Simulation summary

CoSiTa (Pnma), neutral vacancy on the Ta sublattice (VTa), cell size N_atoms = 24 by AM05 -> density of states within about 0.4 eV of the Fermi energy 0.637 states/eV per atom
IrNi₃Sc₂ (R-3m), La-on-Sc substitution (LaSc), sublattice concentration 1/8 by HSE -> density of states within about 0.4 eV of the Fermi energy 0.573 states/eV per atom
D019 Ti3Sn (P63/mmc) by AM05 -> density of states within about 0.4 eV of the Fermi energy 1.204 states/eV per atom
AlCa₄Cu₃ (Pmm2), neutral vacancy on the Ca sublattice (VCa) (next to 7 Cu), cell size N_atoms = 32 by r²SCAN -> density of states within about 0.4 eV of the Fermi energy 0.606 states/eV per atom
NbS₆Se₂W₃ (Imm2), As-on-Se substitution (AsSe), sublattice concentration 1/4 by rVV10 -> density of states within about 0.4 eV of the Fermi energy 0.459 states/eV per atom
Ag₃CuGe₄P₄S₄ (R3m) by GGA-PBEsol -> density of states within about 0.4 eV of the Fermi energy 0.147 states/eV per atom, Voigt–Reuss–Hill shear modulus 25.98 GPa, isotropic Young's modulus in the Voigt–Reuss–Hill (VRH) scheme 69.97 GPa, elastic stiffness constant C11 100.3 GPa, elastic stiffness constant C12 55.85 GPa, elastic stiffness constant C13 59.34 GPa
HfZrNi2Ge2 (Pmn21) by GGA-PBEsol -> density of states within about 0.4 eV of the Fermi energy 0.439 states/eV per atom, mixing energy relative to HfNiGe and ZrNiGe in the Pnma structure 0.593 meV per atom
Al₁₂NbTi₃ (Im-3m) by SCAN -> density of states within about 0.4 eV of the Fermi energy 0.540 states/eV per atom
GaNb₂Zn₃ (R-3m) by GGA-PBEsol -> density of states within about 0.4 eV of the Fermi energy 0.449 states/eV per atom
D019 Fe₃Sn (P6₃/mmc), W-on-Fe substitution (WFe), sublattice concentration 1/18 by LAK -> density of states within about 0.4 eV of the Fermi energy 0.483 states/eV per atom, electron spin polarization in an energy window around EF -32.81 %, M_tot per cell 45.84 Bohr magnetons, largest local magnetic moment (spin contribution) 2.879 Bohr magnetons
AlMgPt₂ (I4/mmm), neutral vacancy on the Al sublattice (VAl), cell size N_atoms = 32 by HSE -> density of states within about 0.4 eV of the Fermi energy 0.177 states/eV per atom
NTi₂Zn MAX phase, Au-on-Ti substitution (AuTi), with 6.25% gold by r²SCAN -> density of states within about 0.4 eV of the Fermi energy 0.489 states/eV per atom
BaPdP (P-6m2), neutral P vacancy, 24-atom cell by r²SCAN (remark: doubtful) -> density of states within about 0.4 eV of the Fermi energy 0.398 states/eV per atom
Pd₂Si (P31m), Pt-on-Pd substitution (PtPd) (4-fold site), sublattice concentration 1/18 by GGA-PBEsol -> density of states within about 0.4 eV of the Fermi energy 0.223 states/eV per atom
Ca₂Pt₃Si₄Ti (P-4m2), neutral vacancy on the Si sublattice (VSi) (site 2 of 3), cell size N_atoms = 40 by TM -> density of states within about 0.4 eV of the Fermi energy 0.511 states/eV per atom
Al₃Hf₂W (R-3m), Sn-on-Al substitution (SnAl), sublattice concentration 1/12 by GGA-PBEsol -> density of states within about 0.4 eV of the Fermi energy 0.619 states/eV per atom
MoN₄Ta₂W (P3m1), neutral W antisite on the Ta site (WTa) (site 2 of 2), cell size N_atoms = 32 by GGA-PBEsol -> density of states within about 0.4 eV of the Fermi energy 0.299 states/eV per atom
Al₂Pt₃Sr (P6/mmm), Si-on-Al substitution (SiAl), with 8.33% silicon by r²SCAN -> density of states within about 0.4 eV of the Fermi energy 0.280 states/eV per atom
Ca2Rh3Al (R-3m), neutral Al-on-Ca antisite, 24-atom cell by SOGGA -> density of states within about 0.4 eV of the Fermi energy 0.682 states/eV per atom
BaGa₆Pd (P4/mmm) by HSE -> density of states within about 0.4 eV of the Fermi energy 0.259 states/eV per atom
CaNiRhSi₂ (I-4m2), neutral vacancy on the Si sublattice (VSi), cell size N_atoms = 25 by GGA-PBEsol -> density of states within about 0.4 eV of the Fermi energy 0.543 states/eV per atom
MoO₅V (P4/n), F-on-O substitution (F_O) (1-fold site), with 5% fluorine by rVV10 -> density of states within about 0.4 eV of the Fermi energy 0.223 states/eV per atom, electron spin polarization in an energy window around EF 77.83 %, M_tot per cell 4.998 Bohr magnetons, largest local magnetic moment (spin contribution) 1.357 Bohr magnetons
Al₄CuRh₃ (Pmmm), Li-on-Cu substitution (LiCu), sublattice concentration 1/4 by GGA-PBEsol -> density of states within about 0.4 eV of the Fermi energy 0.351 states/eV per atom
N₅Ti₂VZr₂ (R-3m), neutral vacancy on the vanadium sublattice (v_V), cell size N_atoms = 40 by r2SCAN+D3(BJ) -> density of states within about 0.4 eV of the Fermi energy 0.413 states/eV per atom